alpha-NbO<sub>2</sub> (I4<sub>1</sub>/a), element: Li | r2SCAN | Li insertion capacity: 53 mAh/g
V<sub>2</sub>O<sub>5</sub> (Imm2), element: Li | r2SCAN | Li insertion capacity: 142 mAh/g
ScV<sub>6</sub>O<sub>8</sub> (I-42m), element: Li | derived from the filling of voids (a learned potential's choice of filling) | Li insertion capacity: 55 mAh/g